Task: estimate the r2SCAN meta-GGA result for ZrGe2 in Cmcm.
Answer: E_form -0.63 eV per atom

Q: What does r2SCAN+rVV10 give for K2GeCl6 in I4/m?
A: The E_form is -1.67 eV per atom.

Task: estimate the r2SCAN meta-GGA result for tetragonal LiPdTl2 in #123.
Answer: E_form -0.23 eV per atom

Q: What does r2SCAN+D4 give for trigonal AlSiTe3 in #162?
A: The E_form is -0.33 eV per atom.

Q: What does DFT-LDA give for tetragonal TaNbS in #129?
A: The E_form is -0.76 eV per atom.

Task: estimate the rev-vdW-DF2 result for PbFCl-type PbIF.
Answer: E_form -1.55 eV per atom

Q: What does r2SCAN meta-GGA give for kyanite-type Al2GeO5?
A: The E_form is -2.76 eV per atom.

Task: estimate the r2SCAN+rVV10 result for rhombohedral Rb2Ba2PI3 in #166.
Answer: E_form -1.70 eV per atom

Experimentally, Na2S (cubic, Fm-3m) has a formation enthalpy of -372 kJ/mol (298 K).
Q: What does DFT (PBEsol) give for Na2S in P63mc?
A: The E_form is -0.99 eV per atom.

Q: What does r2SCAN+rVV10 give for LiInSnSe4 in I-4?
A: The E_form is -0.75 eV per atom.

Q: What does r2SCAN meta-GGA give for tetragonal NaPdTe in #129?
A: The E_form is -0.64 eV per atom.

Task: estimate the r2SCAN+rVV10 result for orthorhombic InGa2Se3 in #63.
Answer: E_form -0.66 eV per atom